| Formula | Symmetry | Case | Method | Remark | Result |
|---|---|---|---|---|---|
| Ga4C2SSe | I-4 | - | DFT-HSE06 | - | calculated energy gap 2.25 eV |
| Mg4NbVAs6 | Cm | - | DFT-r2SCAN | - | average Nb-site bond length (4 nearest neighbors) 2.504 angstrom |
| W₂TiMoS₈ | P3m1, no. 156 | - | GFN1-xTB (tight binding) | doubtful: it relaxed to a cell whose proportions differ from the given one's by over 8% | mean atomic volume 17.1 Å³/atom |
| YMn₂Ga₂C | P4/mmm, no. 123 | uniaxial strain ∥ [100]: -1% | DFT (LDA) | - | DOS within ~0.2 eV of EF 0.662 states/eV per atom; spin polarisation near the Fermi level -22.59 %; maximum local spin moment 1.030 Bohr magnetons |
| ZrSc₇As₄ | I-42m, no. 121 | - | DFT-r2SCAN | - | mean atomic volume 19.9 Å³/atom |
| BTe | P-3m1, no. 164 | - | PET-MAD-S 1.6+D3(BJ) (machine-learned potential) | - | mean atomic volume 20.4 Å³/atom |
| W₃VCN | Imm2, no. 44 | biaxially strained by -3% in the (010) plane | DFT-r2SCAN | - | DOS within ~0.2 eV of EF 0.363 states/eV per atom; E_strain 55.72 meV per atom; mean in-plane stress σ∥ (positive = tensile) -26.87 GPa |
| Fe₂Co₃Ni | P4mm, no. 99 | - | DFT-HSE06 | - | DOS within ~0.2 eV of EF 0.349 states/eV per atom; spin polarisation near the Fermi level -32.53 %; maximum local spin moment 3.150 Bohr magnetons |
| B₆PAs₃Sb₂ | P3m1, no. 156 | - | DFT-HSE06 | - | calculated energy gap 1.11 eV |
| Pb3Sc4O9 | R-3 | on the lattice of Ba3Sc4O9 | evGW@r2SCAN | - | calculated energy gap 3.15 eV |
| AgSnF₆ | P-1, no. 2 | biaxially strained by +3% in the (001) plane | PET-OMAD-S (machine-learned potential) | - | wavenumber of the lowest-lying optical phonon at the Brillouin zone centre (negative if imaginary) 66.28 cm⁻¹ |
| Ni₂GaSb | P-6m2, no. 187 | - | DFT-PBEsol | - | resistivity–mean free path product in the basal plane 6.892 10⁻¹⁶ Ω m²; bulk resistivity × MFP, c direction 15.70 10⁻¹⁶ Ω m² |